Calculated properties

1. ordered CGe0.25Si1.75 (P3m1, trigonal): GFN1-xTB (tight binding) cell volume per atom 15.5 Å^3/atom
2. Be3HgS4 (P-43m): PET-OMAD-S (machine-learned potential) (remark: without LO-TO splitting) highest phonon wavenumber at q = 0 (without LO–TO splitting) 561 cm-1
3. Ru3Co2NiAl2 (P4/mmm, tetragonal): GGA-PBEsol E_form -0.16 eV/atom
4. spinel Ni2GeO4: GGA-PBEsol calculated energy gap 0.60 eV
5. TaMnSe5 (P21/m, monoclinic), NM calculation: BEEF-vdW cell volume per atom 22.5 Å^3/atom
6. Ru2CuAl6 (Immm, orthorhombic): DFT-LDA mean density of states in a window of roughly ±0.2 eV centred on EF 0.495 states/eV per atom
7. ordered Mg2Cd0.5Hg0.5SnSe4 (Pm, monoclinic): PET-MAD-S 1.6 (machine-learned potential) bulk modulus 41 GPa
8. Cr3Hf4 (I4/mmm): PET-OMat-S (machine-learned potential) bulk modulus 89 GPa
9. Ba2Bi2O5 (Ima2, orthorhombic), under biaxial strain of -4.5% in the (001) plane: GGA-PBEsol E_strained − E_unstrained 35.62 meV per atom, avg. in-plane stress (+ = tension) -6.856 GPa
10. cubic perovskite TlNiF3: HSE (remark: not the ground state) cell volume per atom 14.0 Å^3/atom
11. LaPdPtGe2 (I-4m2, tetragonal), using the CaPdPtGe2 cell parameters: HSE12 mean density of states in a window of roughly ±0.2 eV centred on EF 0.379 states/eV per atom
12. Nb3W4Mo (P4/mmm, tetragonal), [110] axis strained uniaxially by -2%: PET-OMat-S (machine-learned potential) cell volume per atom 16.7 Å^3/atom